Calculated properties

Q: What does SevenNet-0+D3(BJ) (machine-learned potential) give for Sb4STe5 in Cm?
A: The Hill shear modulus is 11.28 GPa, the isotropic Young's modulus in the Voigt–Reuss–Hill (VRH) scheme is 31.00 GPa and the ν<sub>VRH</sub> is 0.375.

Q: What does SevenNet-0 (machine-learned potential) give for Be1 Ge2 Mg1 N4 in Ama2?
A: The Hill shear modulus is 89.95 GPa, the isotropic Young's modulus in the Voigt–Reuss–Hill (VRH) scheme is 228.0 GPa, the maximum zone-centre vibrational frequency of the computational cell is 755.3 cm-1, the ν<sub>VRH</sub> is 0.267, the longitudinal wave speed c<sub>L</sub> in a polycrystal is 7.895 km/s and the transverse acoustic velocity v<sub>T</sub> in polycrystalline form is 4.449 km/s.

Task: estimate the PET-MAD-S 1.6 (machine-learned potential) result for As1 Ga6 N5 in P31m.
Answer: Hill shear modulus 88.72 GPa, isotropic Young's modulus in the Voigt–Reuss–Hill (VRH) scheme 224.1 GPa, maximum zone-centre vibrational frequency of the computational cell 651.6 cm-1, alloy formation enthalpy from the P63mc parent compounds GaN and GaAs 167.4 meV per atom, ν<sub>VRH</sub> 0.263 and Vickers hardness (empirical model) 13.40 GPa

Task: estimate the MACE-MPA-0 (machine-learned potential) result for Co2 Cu1 Ni3 Pt1 in P-1.
Answer: Hill shear modulus 90.53 GPa, isotropic Young's modulus in the Voigt–Reuss–Hill (VRH) scheme 235.4 GPa, maximum zone-centre vibrational frequency of the computational cell 251.9 cm-1, alloy formation enthalpy from the C2/m parent compounds Co<sub>2</sub>Pt<sub>2</sub>Ni<sub>3</sub> and Co<sub>2</sub>Cu<sub>2</sub>Ni<sub>3</sub> -5.340 meV per atom, ν<sub>VRH</sub> 0.300 and longitudinal wave speed c<sub>L</sub> in a polycrystal 5.366 km/s

Q: What does MACE-MPA-0 (machine-learned potential) give for Au6 Co2 Pd1 in C2/m?
A: The Hill shear modulus is 32.39 GPa, the isotropic Young's modulus in the Voigt–Reuss–Hill (VRH) scheme is 90.29 GPa, the maximum zone-centre vibrational frequency of the computational cell is 163.9 cm-1, the ν<sub>VRH</sub> is 0.394, the longitudinal wave speed c<sub>L</sub> in a polycrystal is 3.417 km/s and the transverse acoustic velocity v<sub>T</sub> in polycrystalline form is 1.432 km/s.

Task: estimate the r²SCAN result for Cr1 Cs1 Se2 in R3m.
Answer: Hill shear modulus 28.36 GPa, isotropic Young's modulus in the Voigt–Reuss–Hill (VRH) scheme 70.72 GPa, second-order elastic constant C<sub>11</sub> 84.82 GPa, second-order elastic constant C<sub>12</sub> 27.25 GPa, second-order elastic constant C<sub>13</sub> 24.36 GPa and second-order elastic constant C<sub>33</sub> 98.22 GPa

Q: What does PET-OMat-S+D3(BJ) (machine-learned potential) give for As1 Cu1 In2 Te2 in F222?
A: The Hill shear modulus is 19.83 GPa, the isotropic Young's modulus in the Voigt–Reuss–Hill (VRH) scheme is 52.49 GPa, the ν<sub>VRH</sub> is 0.324, the longitudinal wave speed c<sub>L</sub> in a polycrystal is 3.598 km/s, the transverse acoustic velocity v<sub>T</sub> in polycrystalline form is 1.838 km/s and the Debye temperature from elastic wave velocities is 198.7 K.

Q: What does SevenNet-0 (machine-learned potential) give for Cd1 O6 Sn2 Zn1 in R3?
A: The Hill shear modulus is 63.50 GPa, the isotropic Young's modulus in the Voigt–Reuss–Hill (VRH) scheme is 168.4 GPa, the maximum zone-centre vibrational frequency of the computational cell is 648.8 cm-1, the alloy formation enthalpy from the R3c parent compounds CdSnO<sub>3</sub> and ZnSnO<sub>3</sub> is 11.02 meV per atom, the ν<sub>VRH</sub> is 0.326 and the longitudinal wave speed c<sub>L</sub> in a polycrystal is 5.995 km/s.

Task: estimate the PET-OMAD-S (machine-learned potential) result for Sr3Au2Ge2 in C2/m.
Answer: Hill shear modulus 20.19 GPa, isotropic Young's modulus in the Voigt–Reuss–Hill (VRH) scheme 52.54 GPa, ν<sub>VRH</sub> 0.301, longitudinal wave speed c<sub>L</sub> in a polycrystal 3.175 km/s, transverse acoustic velocity v<sub>T</sub> in polycrystalline form 1.694 km/s and Debye temperature from elastic wave velocities 187.7 K

Task: estimate the SevenNet-0 (machine-learned potential) result for Au9 Mg2 in C2/m.
Answer: Hill shear modulus 8.86 GPa, isotropic Young's modulus in the Voigt–Reuss–Hill (VRH) scheme 25.93 GPa, ν<sub>VRH</sub> 0.463, longitudinal wave speed c<sub>L</sub> in a polycrystal 2.906 km/s, transverse acoustic velocity v<sub>T</sub> in polycrystalline form 0.762 km/s and Debye temperature from elastic wave velocities 98.77 K

Task: estimate the SevenNet-0+D3(BJ) (machine-learned potential) result for Cs3 Li4 O8 Rb1 Si2 in P1.
Answer: Hill shear modulus 22.44 GPa, isotropic Young's modulus in the Voigt–Reuss–Hill (VRH) scheme 57.56 GPa, maximum zone-centre vibrational frequency of the computational cell 931.4 cm-1, alloy formation enthalpy from the P-1 parent compounds Rb<sub>2</sub>Li<sub>2</sub>SiO<sub>4</sub> and Cs<sub>2</sub>Li<sub>2</sub>SiO<sub>4</sub> -0.174 meV per atom, ν<sub>VRH</sub> 0.283 and longitudinal wave speed c<sub>L</sub> in a polycrystal 4.220 km/s

Task: estimate the PET-OMat-S (machine-learned potential) result for Co6 Cu1 Ti5 in Immm.
Answer: Hill shear modulus 40.53 GPa, isotropic Young's modulus in the Voigt–Reuss–Hill (VRH) scheme 112.3 GPa, ν<sub>VRH</sub> 0.385, longitudinal wave speed c<sub>L</sub> in a polycrystal 5.511 km/s, transverse acoustic velocity v<sub>T</sub> in polycrystalline form 2.384 km/s and Debye temperature from elastic wave velocities 343.3 K